Formula & Symmetry & Functional & Remark & ΔH$_{f}$ [eV per atom] \\
\hline
CrMoPt$_{6}$ & P$\bar{6}$m2 & GGA-PBEsol & doubtful: two programs disagree under PBEsol & -0.22 \\
Sc3RuIr2Ga3 & P-62m & GGA-PBEsol & - & -0.78 \\